DFT results

With r²SCAN+rVV10, we obtain for Al2Ga2MgZnO8 [Imm2, no. 44] an excess enthalpy over a mechanical mixture of Imma AlGaZnO4 and Imma AlGaMgO4 of -1.270 meV/atom.